Calculated properties

Q: What does vdW-DF-cx give for a Nb atom occupying a Rh lattice site in L10 VRh (1 in 16) (remark: doubtful: it includes the strain energy of another functional's geometry)?
A: The energy of substitution is 1.21 eV.

Task: estimate the DFT (r2SCAN) result for a Zr atom occupying a Ca lattice site in Ca1 Fe1 N1 P1 in No. 129 (1 in 8).
Answer: energy of substitution 0.06 eV

Task: estimate the DFT-PBEsol result for an I atom occupying a Se lattice site (5-fold site) in Ba1 Se3 in No. 63 (1 in 24).
Answer: energy of substitution -0.63 eV

Task: estimate the DFT (r2SCAN) result for a Ni atom occupying an Au lattice site (4-fold site) in Au2 Ba1 Ga1 Si1 in No. 67 (1 in 12).
Answer: energy of substitution 0.36 eV

Task: estimate the PET-OMat-S (machine-learned potential) result for an Al atom occupying a Cr lattice site (4-fold site) in C6 Cr23 in No. 225 (1 in 23).
Answer: energy of substitution -0.07 eV

Task: estimate the DFT-PBEsol result for Zn substituting for Ga in perovskite YGaO3 in Pnma (1 in 8).
Answer: energy of substitution 2.99 eV

Task: estimate the DFT (r2SCAN) result for a Ge atom occupying a Ru lattice site in Al6 Ru1 in No. 63 (1 in 4).
Answer: energy of substitution 4.47 eV

Task: estimate the hybrid DFT (HSE06) result for a Ga atom occupying a Hg lattice site in Cu2 Hg1 S2 Sn1 Te2 in No. 42 (1 in 4).
Answer: energy of substitution -0.28 eV

Q: What does AM05 give for Cu substituting for Zn in Sr4Zn in I4/mmm (1 in 5)?
A: The energy of substitution is 0.32 eV.

Q: What does DFT (r2SCAN) give for a Sb atom occupying a Zn lattice site in Cd1 Se1 Te1 Zn1 in No. 24 (1 in 8)?
A: The energy of substitution is 3.00 eV.

Task: estimate the SevenNet-0 (machine-learned potential) result for a Cu atom occupying a Fe lattice site in B1 Fe2 in No. 140 (1 in 16).
Answer: energy of substitution 1.58 eV

Q: What does PET-OMat-S (machine-learned potential) give for a Zn atom occupying a Cu lattice site in Ag1 Cu1 in No. 166 (1 in 16)?
A: The energy of substitution is -0.45 eV.

Q: What does N12 give for a Se atom occupying a Br lattice site in Br2 Po2 Th1 in No. 12 (1 in 12) (remark: doubtful: it includes the strain energy of another functional's geometry)?
A: The energy of substitution is 0.91 eV.

Task: estimate the MS1 result for a Pt atom occupying a Ni lattice site in Ni1 P2 in No. 58 (1 in 8) (remark: doubtful: it includes the strain energy of another functional's geometry).
Answer: energy of substitution -0.70 eV

Task: estimate the optB88-vdW result for a Ga atom occupying a Sb lattice site (3-fold site) in As1 S2 Sb2 in No. 12 (1 in 12) (remark: doubtful: it includes the strain energy of another functional's geometry).
Answer: energy of substitution 0.07 eV

Q: What does DFT-PBEsol give for a Cd atom occupying a Zn lattice site (site 3 of 4) in S1 Se5 Zn6 in No. 25 (1 in 24)?
A: The energy of substitution is 0.35 eV.